When Sc3InN4 (Cmmm) is calculated with HSE (remark: doubtful: it includes the strain energy of another functional's geometry), the total energy with respect to the C2/m configuration with 42% unlike-atom pairs is 2.364 meV atom⁻¹.